First-principles data

Calculations on MoCl5 adsorbed on a full inhibitor layer of butanethiol (bound by BuSH + OH* → C4H9S* + H2O; 4.1 per nm²), less one molecule per cell, on amorphous MoO₃, OH coverage 4.1 nm⁻² (native MoOx model) (1.46 nm² of surface per supercell) with r2SCAN+rVV10 (remark: one patch of a glass that a learned potential made) yield a minimum Mo(molecule)–S(inhibitor) distance of 2.89 Å, a height of the precursor Mo atom above the topmost heavy atom of the undisturbed layer of -2.1 Å and a total Bader charge of the adsorbed molecule of -0.14 e.

Calculations on MoO2Cl2 adsorbed on a full inhibitor layer of butanethiol (bound by BuSH → C4H9S* + ½ H2; 6.1 per nm²), less one molecule per cell, on clean Cu(111) (1.48 nm² of surface per supercell) with r2SCAN+rVV10 (remark: the inhibitors move aside, over an unknown barrier) yield a minimum Mo(molecule)–S(inhibitor) distance of 2.57 Å, a minimum interatomic distance between Mo of the adsorbed molecule and Cu of the substrate surface of 2.66 Å, a minimum interatomic distance between Cl of the adsorbed molecule and Cu of the substrate surface of 2.27 Å, a height of the precursor Mo atom above the topmost heavy atom of the undisturbed layer of -4.5 Å and a total Bader charge of the adsorbed molecule of -0.92 e.

With r2SCAN+rVV10, we obtain for MoO2Cl2 adsorbed on a full inhibitor layer of benzenethiol (bound by PhSH + OH* → C6H5S* + H2O; 2.7 per nm²), less one molecule per cell, on amorphous Al₂O₃ with 7.2 OH per 100 Å² of surface (1.11 nm² of surface per supercell) (remark: one patch of a glass that a learned potential made; the slab has a lower form) a minimum Mo(molecule)–S(inhibitor) distance of 2.49 Å, a minimum interatomic distance between O of the adsorbed molecule and Al of the substrate surface of 1.89 Å, a height of the precursor Mo atom above the topmost heavy atom of the undisturbed layer of -0.9 Å and a total Bader charge of the adsorbed molecule of -0.46 e.